Computed values

Within r2SCAN+rVV10, the etch step (*O)2SiCl2 + HCl(g) → (*O)SiCl3 + *OH (HCl breaking the Si-O back bond; once the site has reacted with 1 HCl) on Cl/α-cristobalite SiO2(101) at a coverage of 4.9 nm⁻² (1.63 nm² cell) is found to have a length of the new Si-Cl bond in the product of 2.05 Å and a length of the new O-H bond in the product of 0.97 Å.